Relaxed structures from a DFT study of interstitial H near the interface of amorphous HfO2 on monolayer WS2

They can include metastable forms and reference structures, such as a clean host or a free molecule. Learned potentials proposed many of the starting structures, and made any amorphous part.

A periodic cell (H9Hf46O96S32W16, charge -1), relaxed in r2SCAN+rVV10:
199
Lattice="12.6808 0 0 0 10.9819 0 0 0 19.6542" pbc="T T T"
S 5.869 4.073 1.442
S 1.128 1.322 1.54
S 4.309 1.316 1.527
S 7.477 1.297 1.507
S 2.708 4.051 1.516
S 9.111 4.084 1.464
S 12.243 4.057 1.513
S 1.136 6.824 1.487
S 4.282 6.829 1.483
S 7.487 6.838 1.475
S 10.661 6.825 1.479
S 2.721 9.585 1.5
S 5.891 9.596 1.541
S 12.236 9.591 1.503
S 10.633 1.321 1.584
S 9.059 9.621 1.562
W 7.498 3.177 2.94
W 5.891 5.9 3.017
W 9.067 5.904 3.035
W 2.72 0.411 3.095
W 5.919 0.418 3.133
W 12.239 0.4 3.112
W 1.139 3.154 3.099
W 4.323 3.16 3.059
W 10.642 3.188 3.087
W 2.722 5.897 3.052
W 12.241 5.905 3.055
W 1.14 8.648 3.056
W 4.297 8.642 3.059
W 7.462 8.638 3.071
W 10.668 8.637 3.055
W 8.996 0.438 3.166
S 2.753 4.082 4.636
S 5.947 4.056 4.568
S 9.011 4.062 4.605
S 12.235 4.102 4.642
S 1.151 6.814 4.618
S 4.321 6.796 4.604
S 7.469 6.795 4.595
S 10.64 6.802 4.612
S 2.722 9.545 4.638
S 5.874 9.523 4.648
S 9.06 9.507 4.619
S 12.244 9.529 4.626
S 1.136 1.321 4.662
S 4.301 1.341 4.654
S 10.64 1.346 4.681
S 7.43 1.146 4.908
H 7.319 0.023 5.809
H 9.042 10.083 6.706
H 11.335 7.454 6.926
H 9.018 3.406 7.147
O 2.516 2.057 7.239
O 11.985 10.706 7.299
O 12.087 2.607 7.368
H 6.326 5.452 7.421
O 12.183 7.535 7.383
O 9.246 10.737 7.387
Hf 10.764 1.21 7.536
O 1.634 4.786 7.633
O 6.727 6.324 7.583
O 3.681 6.646 7.655
O 5.368 3.899 7.806
O 4.351 9.813 7.835
O 8.963 2.836 7.935
O 1.954 9.798 8.001
Hf 3.144 0.546 8.33
O 5.213 1.118 8.271
Hf 3.637 4.753 8.284
Hf 1.078 2.876 8.354
O 11.059 5.005 8.369
Hf 0.017 9.307 8.428
O 7.607 8.983 8.503
Hf 0.148 5.845 8.58
Hf 6.636 2.616 8.661
Hf 3.301 8.244 8.661
Hf 6.026 10.227 8.851
O 1.342 7.529 9.086
O 7.546 0.693 9.252
O 1.086 1.141 9.323
Hf 7.242 7.051 9.284
O 10.499 0.745 9.449
O 9.157 6.449 9.442
O 10.755 8.861 9.441
Hf 9.147 10.068 9.424
O 3.031 3.218 9.596
O 7.51 4.438 9.579
Hf 9.645 4.416 9.623
O 5.338 8.103 9.6
O 0.649 4.282 9.93
O 3.744 5.579 10.172
O 3.215 0.206 10.337
O 0.492 9.721 10.385
O 5.996 2.561 10.532
O 12.227 6.563 10.464
O 11.169 3.212 10.593
O 3.102 8.312 10.793
O 5.837 10.59 10.789
O 8.486 8.552 10.875
O 8.603 2.677 11.016
Hf 10.255 7.367 10.964
O 6.545 6.249 11.126
Hf 1.216 0.545 11.21
Hf 0.923 7.949 11.2
Hf 10.354 1.589 11.327
Hf 4.662 6.987 11.325
O 8.919 10.948 11.333
Hf 7.148 1.087 11.436
O 10.294 5.353 11.402
Hf 2.976 4.024 11.45
Hf 6.887 4.184 11.572
Hf 12.24 4.695 11.65
Hf 4.085 10.207 11.87
O 1.559 5.473 11.983
O 1.837 2.33 12.11
O 12.089 0.786 12.214
O 11.683 8.283 12.152
O 4.924 4.285 12.29
O 5.291 8.626 12.505
O 2.127 10.269 12.514
Hf 8.308 9.319 12.783
O 9.331 7.415 13.014
O 4.591 0.653 13.064
O 6.908 2.46 13.052
O 8.243 4.705 13.051
O 1.561 7.915 13.059
O 3.809 6.582 13.169
O 7.183 10.902 13.198
O 9.855 1.726 13.312
O 12.357 3.608 13.386
O 10.003 9.857 13.541
O 2.833 4.06 13.695
O 12.244 6.181 13.674
Hf 1.843 6.104 14.014
Hf 11.11 7.967 14.088
Hf 11.23 0.393 14.155
Hf 1.382 2.628 14.16
O 6.078 5.987 14.211
Hf 8.587 3.046 14.303
Hf 8.112 6.314 14.415
Hf 5.087 7.785 14.358
O 7.246 8.345 14.417
Hf 1.662 9.483 14.406
Hf 5.951 0.921 14.467
Hf 4.692 4.506 14.463
O 12.304 9.618 14.572
O 1.771 0.577 14.685
O 3.614 9.129 14.859
O 4.842 2.539 15.144
Hf 11.62 4.81 15.194
O 10.052 6.197 15.157
O 0.998 4.596 15.344
O 12.496 1.794 15.364
O 1.422 7.565 15.402
O 10.24 3.3 15.478
O 7.866 4.558 15.529
O 3.491 5.858 15.5
O 7.577 1.82 15.559
O 5.765 10.323 15.678
O 10.237 0.569 15.825
O 9.983 8.735 15.895
O 2.324 2.632 16.125
O 12.042 6.584 16.43
O 5.303 7.827 16.384
O 7.915 6.96 16.497
O 5.346 4.537 16.61
Hf 7.141 8.918 16.617
Hf 1.339 0.758 16.735
O 1.699 9.708 16.662
Hf 3.958 9.548 16.868
Hf 11.275 2.126 17.058
Hf 4.291 2.503 17.113
Hf 10.227 7.141 17.138
O 11.885 4.123 17.177
O 8.136 10.554 17.167
O 3.4 0.567 17.307
Hf 1.288 4.022 17.315
Hf 0.886 7.765 17.272
O 12.126 0.16 17.424
Hf 7.26 5.099 17.352
Hf 10.314 10.214 17.371
Hf 7.792 1.579 17.534
Hf 3.866 6.029 17.475
O 3.122 7.953 17.816
O 5.845 1.599 17.926
O 1.687 5.962 17.868
O 11.661 8.498 17.949
O 0.607 2.251 18.027
O 3.311 4.04 18.066
O 9.798 1.309 18.201
O 7.873 3.461 18.157
O 9.223 5.678 18.235
O 5.714 9.464 18.155
O 9.015 8.545 18.273
O 5.733 6.119 18.521
H 5.905 10.308 18.591
H 9.588 4.924 18.714
H 5.908 6.842 19.135
H 8.899 8.454 19.226

A periodic cell (H9Hf46O96S32W16, charge -1), relaxed in r2SCAN+rVV10:
199
Lattice="12.6808 0 0 0 10.9819 0 0 0 19.6542" pbc="T T T"
S 1.555 1.404 1.492
S 7.84 1.404 1.526
S 11.068 1.408 1.491
S 9.471 4.127 1.503
S 12.677 4.131 1.507
S 1.581 6.869 1.517
S 7.858 6.894 1.51
S 11.069 6.866 1.466
S 3.155 9.633 1.502
S 12.676 9.633 1.462
S 9.473 9.654 1.485
S 4.737 1.431 1.568
S 3.168 4.132 1.597
S 6.268 4.135 1.572
S 4.703 6.916 1.59
S 6.287 9.673 1.571
W 3.131 0.487 3.03
W 9.476 0.497 3.039
W 12.649 0.474 3.044
W 9.47 5.976 3.042
W 11.081 8.712 3.01
W 1.553 3.206 3.104
W 7.894 3.237 3.09
W 11.07 3.233 3.066
W 3.14 5.976 3.135
W 6.307 5.987 3.11
W 12.657 5.969 3.058
W 1.561 8.714 3.053
W 4.706 8.746 3.123
W 7.892 8.727 3.071
W 6.286 0.524 3.167
W 4.74 3.199 3.201
S 1.551 1.358 4.623
S 11.049 1.389 4.617
S 9.494 4.162 4.631
S 12.642 4.15 4.636
S 7.918 6.904 4.638
S 11.051 6.892 4.577
S 9.511 9.624 4.571
S 12.65 9.616 4.585
S 3.114 9.673 4.649
S 7.929 1.419 4.662
S 3.117 4.146 4.714
S 6.352 4.167 4.695
S 1.534 6.905 4.653
S 4.729 6.908 4.688
S 6.327 9.629 4.687
S 4.879 1.471 4.907
H 5.92 1.998 5.878
H 8.948 10.075 6.685
H 11.231 7.44 6.926
H 8.929 3.39 7.157
O 2.416 2.058 7.28
O 11.81 10.643 7.282
O 11.961 2.574 7.386
H 6.2 5.437 7.401
O 12.071 7.51 7.397
O 9.059 10.753 7.362
Hf 10.631 1.182 7.537
O 6.625 6.299 7.545
O 1.488 4.756 7.635
O 3.552 6.611 7.636
O 5.225 3.883 7.808
O 4.219 9.774 7.845
O 8.86 2.807 7.933
O 1.82 9.76 7.994
Hf 3.007 0.508 8.34
O 5.062 1.077 8.298
Hf 3.489 4.72 8.272
Hf 0.947 2.847 8.379
O 10.927 4.977 8.37
Hf 12.568 9.283 8.432
O 7.474 8.949 8.498
Hf 6.493 2.58 8.621
Hf 0.013 5.816 8.59
Hf 3.17 8.199 8.66
Hf 5.89 10.188 8.861
O 1.216 7.494 9.1
O 7.408 0.659 9.252
O 0.945 1.095 9.321
Hf 7.108 7.013 9.266
O 10.37 0.715 9.441
O 9.022 6.418 9.442
O 10.614 8.834 9.436
Hf 9.007 10.042 9.414
O 2.892 3.196 9.61
O 7.381 4.399 9.557
Hf 9.511 4.383 9.624
O 5.206 8.06 9.595
O 0.519 4.256 9.945
O 3.59 5.565 10.161
O 3.074 0.174 10.345
O 0.357 9.687 10.391
O 5.868 2.529 10.512
O 12.087 6.536 10.468
O 11.038 3.181 10.599
O 2.975 8.284 10.8
O 5.699 10.554 10.795
O 8.347 8.527 10.871
O 8.475 2.65 11.019
Hf 10.115 7.341 10.963
O 6.412 6.209 11.108
Hf 1.078 0.513 11.217
Hf 0.791 7.915 11.207
Hf 10.221 1.555 11.329
Hf 4.53 6.945 11.328
O 8.786 10.918 11.325
Hf 7.012 1.06 11.425
Hf 2.827 4.007 11.449
O 10.155 5.324 11.404
Hf 6.748 4.148 11.553
Hf 12.098 4.67 11.66
Hf 3.945 10.164 11.871
O 1.413 5.458 11.989
O 1.693 2.303 12.112
O 11.951 0.751 12.222
O 11.544 8.252 12.156
O 4.781 4.268 12.275
O 5.16 8.587 12.507
O 1.987 10.237 12.52
Hf 8.165 9.288 12.781
O 6.762 2.431 13.041
O 8.098 4.675 13.042
O 9.188 7.385 13.011
O 4.443 0.603 13.077
O 1.422 7.887 13.069
O 3.668 6.553 13.172
O 7.045 10.875 13.193
O 9.717 1.691 13.312
O 12.215 3.579 13.392
O 9.86 9.825 13.544
O 2.691 4.031 13.696
O 12.101 6.151 13.679
Hf 1.702 6.075 14.02
Hf 10.966 7.937 14.089
Hf 11.086 0.359 14.165
Hf 1.24 2.596 14.164
O 5.936 5.957 14.207
Hf 8.445 3.016 14.29
Hf 7.969 6.28 14.408
Hf 4.949 7.755 14.363
O 7.107 8.313 14.421
Hf 1.523 9.452 14.414
Hf 5.81 0.88 14.467
Hf 4.553 4.473 14.454
O 12.163 9.584 14.579
O 1.629 0.544 14.692
O 3.475 9.095 14.87
O 4.699 2.504 15.135
Hf 11.476 4.778 15.198
O 9.909 6.166 15.156
O 0.855 4.564 15.35
O 12.354 1.762 15.368
O 1.283 7.534 15.412
O 7.441 1.785 15.546
O 10.095 3.268 15.477
O 7.723 4.523 15.52
O 3.352 5.823 15.499
O 5.628 10.288 15.691
O 10.092 0.538 15.837
O 9.829 8.709 15.903
O 2.18 2.6 16.128
O 11.897 6.558 16.432
O 5.166 7.79 16.392
O 7.77 6.917 16.493
O 5.207 4.499 16.602
Hf 7.006 8.879 16.63
Hf 1.201 0.725 16.742
O 1.562 9.674 16.674
Hf 3.823 9.513 16.882
Hf 11.134 2.09 17.063
Hf 4.153 2.474 17.105
Hf 10.078 7.112 17.134
O 11.738 4.092 17.183
O 7.995 10.523 17.178
O 3.265 0.537 17.313
Hf 1.142 3.989 17.321
Hf 7.125 5.059 17.347
Hf 0.741 7.734 17.277
O 11.987 0.122 17.423
Hf 10.17 10.182 17.393
Hf 7.666 1.551 17.519
Hf 3.725 5.992 17.469
O 2.985 7.913 17.824
O 5.722 1.589 17.911
O 1.538 5.93 17.868
O 0.459 2.215 18.03
O 11.504 8.468 17.959
O 7.779 3.431 18.143
O 3.164 4.007 18.064
O 9.667 1.261 18.219
O 5.574 9.414 18.177
O 9.083 5.661 18.253
O 8.838 8.504 18.272
O 5.594 6.051 18.527
H 5.774 10.244 18.633
H 9.455 4.894 18.704
H 5.735 6.764 19.162
H 8.705 8.321 19.209

A periodic cell (H9Hf46O96S32W16, net moment 1 μB), relaxed in r2SCAN+rVV10:
199
Lattice="12.6808 0 0 0 10.9819 0 0 0 19.6542" pbc="T T T"
S 1.475 1.354 1.534
S 7.783 1.353 1.503
S 10.985 1.358 1.52
S 6.199 4.097 1.53
S 9.392 4.081 1.507
S 12.578 4.088 1.52
S 1.483 6.838 1.53
S 7.784 6.839 1.511
S 10.983 6.828 1.486
S 3.066 9.598 1.545
S 9.395 9.602 1.516
S 12.586 9.59 1.492
S 4.622 1.358 1.554
S 3.051 4.097 1.573
S 4.612 6.856 1.576
S 6.206 9.593 1.556
W 10.995 8.665 3.041
W 3.041 0.44 3.117
W 6.218 0.443 3.104
W 9.383 0.447 3.061
W 12.562 0.426 3.077
W 1.461 3.176 3.115
W 4.638 3.183 3.123
W 7.8 3.183 3.072
W 10.978 3.191 3.082
W 3.046 5.928 3.127
W 6.216 5.927 3.096
W 9.385 5.921 3.05
W 12.565 5.924 3.072
W 1.469 8.669 3.083
W 4.634 8.677 3.126
W 7.801 8.668 3.078
S 10.96 1.349 4.632
S 7.814 1.361 4.63
S 9.386 4.106 4.635
S 7.821 6.839 4.635
S 10.96 6.837 4.599
S 9.41 9.573 4.594
S 12.56 9.569 4.616
S 1.433 1.337 4.654
S 4.635 1.35 4.679
S 3.049 4.094 4.689
S 6.243 4.099 4.657
S 12.548 4.112 4.65
S 1.449 6.845 4.661
S 4.648 6.839 4.678
S 3.036 9.583 4.673
S 6.24 9.587 4.673
H 9.116 10.236 6.707
H 7.383 2.481 7.002
H 11.219 7.349 7.068
O 2.451 1.947 7.205
O 11.897 10.575 7.246
O 12.191 2.55 7.257
H 6.275 5.444 7.394
O 12.124 7.463 7.383
O 9.185 10.908 7.395
O 6.622 6.34 7.544
O 3.555 6.72 7.512
H 8.568 2.664 7.596
O 1.551 4.766 7.579
Hf 10.844 1.218 7.674
O 5.154 3.96 7.668
O 4.249 9.74 7.845
O 1.843 9.687 7.988
O 9.458 2.795 8.051
Hf 3.51 4.867 8.221
Hf 2.974 0.415 8.326
O 4.99 1.044 8.289
Hf 1.096 2.846 8.342
O 11.046 5.013 8.388
O 7.516 9.027 8.444
Hf 12.573 9.235 8.452
Hf 6.234 2.601 8.599
Hf 0.104 5.816 8.61
Hf 3.223 8.185 8.719
Hf 5.909 10.208 8.883
O 1.27 7.484 9.135
Hf 7.154 7.111 9.233
O 7.397 0.704 9.267
O 0.987 1.105 9.306
O 9.023 6.383 9.407
O 10.616 8.793 9.384
Hf 9.06 10.092 9.414
O 3.004 3.25 9.519
O 7.428 4.246 9.469
Hf 9.56 4.342 9.539
O 10.571 0.612 9.55
O 5.246 8.082 9.617
O 0.686 4.255 9.997
O 3.544 5.697 10.078
O 3.083 0.123 10.333
O 0.384 9.675 10.398
O 12.113 6.534 10.464
O 5.825 2.547 10.593
O 11.111 3.173 10.566
O 8.37 8.544 10.826
O 5.713 10.575 10.811
Hf 10.125 7.314 10.929
O 3.024 8.261 10.885
O 6.491 6.201 11.012
O 8.514 2.667 11.102
Hf 1.091 0.501 11.218
Hf 0.826 7.896 11.233
Hf 2.742 4.058 11.348
O 8.82 10.94 11.315
Hf 7.032 1.096 11.412
Hf 10.257 1.579 11.356
O 10.179 5.307 11.384
Hf 4.593 6.859 11.391
Hf 6.796 4.161 11.493
Hf 12.11 4.68 11.648
Hf 3.966 10.116 11.858
O 1.427 5.561 11.981
O 1.71 2.33 12.063
O 11.545 8.251 12.13
O 4.769 4.511 12.158
O 11.994 0.774 12.264
O 5.255 8.565 12.473
O 2.007 10.259 12.53
Hf 8.189 9.318 12.75
O 8.098 4.712 13.036
O 9.195 7.403 12.98
O 4.442 0.55 13.102
O 6.738 2.481 13.055
O 1.407 7.923 13.105
O 7.085 10.917 13.181
O 9.755 1.705 13.342
O 3.69 6.63 13.262
O 12.24 3.604 13.377
O 9.88 9.844 13.54
O 2.715 4.057 13.62
O 12.12 6.176 13.685
Hf 1.721 6.104 14.03
Hf 1.269 2.622 14.137
Hf 10.982 7.963 14.056
Hf 11.115 0.371 14.181
O 5.957 6.017 14.214
Hf 8.461 3.045 14.266
Hf 5.821 0.914 14.438
Hf 4.562 4.531 14.404
Hf 7.998 6.306 14.398
Hf 5.018 7.846 14.366
O 7.168 8.359 14.428
Hf 1.546 9.482 14.426
O 12.181 9.589 14.594
O 1.649 0.575 14.69
O 3.505 9.132 14.869
O 4.729 2.564 15.102
O 9.938 6.217 15.149
Hf 11.496 4.807 15.195
O 0.874 4.574 15.325
O 12.384 1.796 15.369
O 1.343 7.551 15.438
O 7.469 1.817 15.534
O 10.114 3.306 15.479
O 7.764 4.556 15.52
O 3.328 5.744 15.535
O 5.677 10.296 15.665
O 10.118 0.572 15.857
O 9.838 8.759 15.924
O 2.224 2.633 16.108
O 11.93 6.578 16.448
O 5.199 7.816 16.403
O 7.798 6.954 16.501
O 5.248 4.53 16.62
Hf 7.057 8.927 16.612
Hf 1.241 0.761 16.737
O 1.594 9.706 16.686
Hf 3.851 9.537 16.877
Hf 11.17 2.125 17.057
Hf 4.197 2.518 17.077
Hf 10.108 7.147 17.125
O 11.778 4.118 17.182
O 8.027 10.564 17.227
O 3.308 0.57 17.299
Hf 1.185 4.02 17.298
Hf 7.15 5.098 17.336
Hf 0.773 7.755 17.285
O 12.023 0.163 17.44
Hf 10.206 10.216 17.4
Hf 7.708 1.602 17.494
Hf 3.759 6.008 17.468
O 3.024 7.939 17.843
O 5.76 1.613 17.906
O 1.572 5.95 17.896
O 0.516 2.255 18.037
O 11.539 8.499 17.973
O 3.206 4.022 18.082
O 9.701 1.324 18.235
O 7.785 3.475 18.174
O 5.608 9.487 18.17
O 9.13 5.691 18.26
O 8.877 8.526 18.294
O 5.632 6.125 18.549
H 5.805 10.373 18.512
H 9.509 4.879 18.617
H 5.793 6.983 18.96
H 8.741 8.306 19.22

A periodic cell (H9Hf46O96S32W16, net moment 1 μB), relaxed in r2SCAN+rVV10:
199
Lattice="12.6808 0 0 0 10.9819 0 0 0 19.6542" pbc="T T T"
S 12.522 9.691 1.414
S 1.37 1.462 1.507
S 4.553 1.478 1.494
S 7.712 1.465 1.473
S 10.899 1.482 1.499
S 2.987 4.217 1.502
S 6.141 4.206 1.495
S 9.327 4.182 1.483
S 12.493 4.201 1.484
S 10.898 6.94 1.459
S 1.4 6.951 1.477
S 4.541 6.976 1.52
S 7.719 6.953 1.473
S 2.995 9.71 1.478
S 6.143 9.72 1.501
S 9.32 9.725 1.473
W 2.98 0.546 3.047
W 12.441 0.473 3.037
W 9.298 0.568 3.042
W 7.736 3.296 3.046
W 9.3 6.015 3.026
W 12.491 6.037 3.034
W 1.395 8.785 3.026
W 7.72 8.787 3.031
W 10.952 8.799 2.997
W 6.137 0.551 3.061
W 1.404 3.328 3.061
W 4.561 3.302 3.068
W 10.905 3.308 3.068
W 2.97 6.035 3.068
W 6.144 6.043 3.051
W 4.573 8.804 3.066
S 9.333 9.673 4.548
S 1.345 1.443 4.553
S 4.553 1.467 4.626
S 7.721 1.472 4.621
S 10.869 1.46 4.63
S 2.993 4.222 4.648
S 6.157 4.219 4.617
S 9.312 4.215 4.623
S 12.491 4.231 4.62
S 1.386 6.965 4.607
S 4.567 6.963 4.623
S 7.738 6.962 4.594
S 10.884 6.963 4.557
S 2.968 9.701 4.612
S 6.165 9.705 4.632
S 12.506 9.651 4.604
H 2.133 1.931 6.346
H 8.966 10.092 6.679
H 11.353 7.439 6.821
H 8.969 3.393 7.165
O 2.459 2.095 7.254
O 11.873 10.658 7.292
O 12.054 2.543 7.425
H 6.257 5.412 7.405
O 12.145 7.508 7.373
O 9.118 10.744 7.376
Hf 10.672 1.185 7.528
O 6.664 6.278 7.571
O 3.587 6.592 7.649
O 1.528 4.714 7.675
O 5.278 3.838 7.809
O 8.914 2.806 7.94
O 4.261 9.78 7.897
O 1.884 9.776 8.024
O 5.112 1.07 8.309
Hf 3.55 4.704 8.275
Hf 3.085 0.475 8.429
O 11.009 4.95 8.394
Hf 12.613 9.282 8.431
O 7.529 8.942 8.511
Hf 0.921 2.894 8.557
Hf 0.062 5.846 8.585
Hf 6.559 2.577 8.681
Hf 3.224 8.182 8.681
Hf 5.956 10.177 8.89
O 1.265 7.505 9.103
O 7.457 0.654 9.266
O 1.061 1.075 9.333
Hf 7.168 7.002 9.279
O 10.422 0.718 9.44
O 9.085 6.397 9.444
O 10.681 8.826 9.433
Hf 9.073 10.033 9.419
O 2.931 3.127 9.576
O 7.436 4.381 9.58
Hf 9.573 4.369 9.644
O 5.258 8.037 9.604
O 0.578 4.277 9.999
O 3.653 5.505 10.165
O 3.159 0.132 10.379
O 0.408 9.683 10.391
O 5.919 2.514 10.547
O 12.148 6.533 10.473
O 11.116 3.17 10.612
O 3.03 8.242 10.811
O 5.767 10.534 10.823
O 8.413 8.512 10.873
O 8.537 2.636 11.023
Hf 10.173 7.329 10.97
O 6.476 6.194 11.12
Hf 1.135 0.473 11.25
Hf 0.841 7.916 11.218
Hf 10.284 1.543 11.338
Hf 4.586 6.906 11.339
O 8.849 10.905 11.331
O 10.21 5.314 11.416
Hf 7.081 1.045 11.456
Hf 2.892 3.964 11.467
Hf 6.812 4.139 11.585
Hf 12.147 4.677 11.722
Hf 4.028 10.125 11.922
O 1.487 5.413 12.012
O 1.761 2.269 12.111
O 12.014 0.727 12.225
O 11.6 8.242 12.161
O 4.84 4.256 12.281
O 5.237 8.547 12.51
O 2.048 10.194 12.523
Hf 8.223 9.262 12.791
O 9.248 7.363 13.016
O 4.51 0.582 13.099
O 6.825 2.416 13.062
O 8.172 4.65 13.057
O 1.466 7.853 13.078
O 3.725 6.535 13.179
O 7.114 10.856 13.211
O 9.778 1.671 13.317
O 12.273 3.537 13.405
O 9.917 9.801 13.552
O 2.767 3.988 13.697
O 12.146 6.106 13.655
Hf 1.777 6.046 14.032
Hf 11.023 7.915 14.098
Hf 11.143 0.335 14.175
Hf 1.306 2.564 14.178
O 6 5.922 14.206
Hf 8.51 2.992 14.316
Hf 8.034 6.257 14.422
Hf 5.015 7.719 14.374
O 7.167 8.286 14.428
Hf 1.579 9.416 14.429
Hf 5.883 0.856 14.495
Hf 4.622 4.437 14.477
O 12.221 9.56 14.582
O 1.688 0.514 14.691
O 3.542 9.071 14.855
O 4.767 2.473 15.157
Hf 11.538 4.75 15.21
O 9.973 6.139 15.161
O 0.921 4.536 15.347
O 12.418 1.734 15.379
O 1.349 7.502 15.419
O 10.162 3.242 15.492
O 7.784 4.5 15.534
O 3.418 5.791 15.504
O 7.504 1.762 15.57
O 5.689 10.258 15.697
O 10.155 0.512 15.843
O 9.899 8.68 15.904
O 2.244 2.569 16.132
O 11.964 6.532 16.426
O 5.224 7.758 16.396
O 7.833 6.895 16.5
O 5.271 4.476 16.614
Hf 7.068 8.854 16.638
Hf 1.26 0.696 16.748
O 1.623 9.644 16.671
Hf 3.881 9.483 16.878
Hf 11.199 2.064 17.076
Hf 4.215 2.435 17.125
Hf 10.146 7.085 17.141
O 11.807 4.067 17.189
O 8.057 10.497 17.179
O 3.324 0.505 17.318
Hf 1.209 3.961 17.324
Hf 0.805 7.704 17.289
O 12.049 0.096 17.432
Hf 7.186 5.038 17.361
Hf 10.232 10.155 17.397
Hf 7.727 1.524 17.548
Hf 3.79 5.966 17.479
O 3.045 7.887 17.826
O 5.779 1.545 17.938
O 1.607 5.899 17.875
O 0.524 2.189 18.036
O 11.574 8.437 17.961
O 3.231 3.975 18.068
O 9.728 1.236 18.223
O 7.824 3.406 18.162
O 9.147 5.632 18.249
O 5.63 9.396 18.17
O 8.912 8.479 18.273
O 5.656 6.043 18.533
H 5.823 10.245 18.596
H 9.519 4.87 18.709
H 5.81 6.77 19.149
H 8.785 8.311 19.214
